Simulation summary

LaMg3P3 (P63/mmc) by DFT (r2SCAN) => mean Bader charge (La) 1.72 e, mean Bader charge (Mg) 1.62 e, mean Bader charge (P) -2.19 e
Ag2ICl6 (C2/c) by r2SCAN+rVV10 => nearest neighbours (Ag–Cl) 2.47 Å, nearest neighbours (I–Cl) 2.47 Å
Ba8In2Al (Immm) by DFT (r2SCAN) => magnetisation 0.028 T, spin polarisation at Fermi level 22 %
Tl2Sr2US6 (C2/m) by r2SCAN+rVV10 => field gradient Vzz (Tl) -5.29 ×10²¹ V/m², field gradient's asymmetry (Tl) 0.22, field gradient Vzz (Sr) 3.29 ×10²¹ V/m², field gradient's asymmetry (Sr) 0.16, quadrupole coupling size (Sr) 24.3 MHz, highest NQR line (Sr) 4.03 MHz